First-principles data

BaCuP (#187); DFT (r2SCAN); mass density: 5.53 g/cm^3; cohesive energy E_c: 3.99 eV atom⁻¹
KLi2Cu3P2 (#166); DFT (r2SCAN); mass density: 3.62 g/cm^3; energy relative to the most stable decomposition products: 36 meV atom⁻¹; cohesive energy E_c: 3.25 eV atom⁻¹
BaZnSbP (#44); DFT (r2SCAN); mass density: 5.57 g/cm^3; energy relative to the most stable decomposition products: 45 meV atom⁻¹; cohesive energy E_c: 3.18 eV atom⁻¹; N(E_F): 0.09 per eV per atom
Li2MgSiS4 (I-42m); DFT (r2SCAN); mass density: 2.02 g/cm^3; energy relative to the most stable decomposition products: 14 meV atom⁻¹; cohesive energy E_c: 4.00 eV atom⁻¹
Ba2Sr2Tl (I4/mmm); DFT (r2SCAN); mass density: 4.21 g/cm^3; cohesive energy E_c: 2.17 eV atom⁻¹; N(E_F): 0.87 per eV per atom
YSeS (#63); r2SCAN+rVV10; mass density: 4.82 g/cm^3; energy relative to the most stable decomposition products: 21 meV atom⁻¹; cohesive energy E_c: 5.32 eV atom⁻¹; N(E_F): 0.22 per eV per atom
CaCr2B6 (#71); DFT (r2SCAN); mass density: 4.16 g/cm^3; energy relative to the most stable decomposition products: 9 meV atom⁻¹; cohesive energy E_c: 5.57 eV atom⁻¹; N(E_F): 0.34 per eV per atom
rutile CrO2 (P42/mnm); r2SCAN+U; mass density: 4.90 g/cm^3; energy relative to the most stable decomposition products: -26 meV atom⁻¹; N(E_F): 0.14 per eV per atom; vs experiment: density 4.8 g/cm³ (powder)
CaLaSi2H2 (Amm2); DFT (r2SCAN); mass density: 3.78 g/cm^3; energy relative to the most stable decomposition products: 33 meV atom⁻¹; cohesive energy E_c: 3.99 eV atom⁻¹; N(E_F): 0.21 per eV per atom
Li2Pd2Sn (#160); DFT (r2SCAN); mass density: 7.60 g/cm^3; energy relative to the most stable decomposition products: 54 meV atom⁻¹; cohesive energy E_c: 3.45 eV atom⁻¹; N(E_F): 0.30 per eV per atom
Hf4MoPd (#123); DFT-PBE; mass density: 12.98 g/cm^3; energy relative to the most stable decomposition products: 76 meV atom⁻¹; cohesive energy E_c: 6.17 eV atom⁻¹; N(E_F): 1.26 per eV per atom
Ba2Rh3Ir2B4 (#69); DFT (r2SCAN); mass density: 10.07 g/cm^3; energy relative to the most stable decomposition products: 7 meV atom⁻¹; cohesive energy E_c: 5.96 eV atom⁻¹; N(E_F): 0.41 per eV per atom